Calculated properties

DFT (PBE) run on Ag3Ca3SbPAs [#174] (remark: doubtful: it includes the strain energy of another functional's geometry) finished: energy relative to the composition-weighted average of Ca3Ag3P2As and Ca3Ag3Sb2As in their P31m forms = 11.82 meV per atom